Computed values

Calculations on the reaction C4H7O* + H2O → butanal + OH* at a full inhibitor layer of butanal (bound by butanal → C4H7O* + ½ H2; 5.9 per nm²) on bare molybdenum(110) (1.54 nm² surface unit cell) with RPBE//r²SCAN+rVV10 (remark: r2SCAN+rVV10 missed its lab check on layers' densities and losses; the reference surface relaxed to a lower form) yield a ΔE_rxn (separated reactants → adsorbed products) of 0.18 eV, a ΔE_r for non-interacting reactants going to non-interacting products of -1.26 eV, an annealed-surface reaction energy, separated reactants to separated products of -1.25 eV and a desorption energy E_des of the gas-phase product of -1.44 eV. Calculations on cyclo[C(CC)CCHCCHCH]_ads → cyclo[C(CC)CCCCHCH]_ads + H_ads at the ruthenium (10-11) surface with r²SCAN+rVV10//rev-vdW-DF2 (remark: not checked against measurements) yield a reaction energy with each species adsorbed separately of 0.23 eV.